EAM (force field) gives Cu₂NiCo₂ (space group #12) a bulk modulus K of 148 GPa.
PET-OMAD-S (machine-learned potential) gives Ruddlesden-Popper ZrBa₂O₄ a bulk modulus K of 110 GPa.
PBEsol gives Al₄GaP₂As₃ (space group #119) a bulk modulus K of 77 GPa.
PET-OMat-S (machine-learned potential) gives WMoIrCu (space group Pmm2) a bulk modulus K of 257 GPa.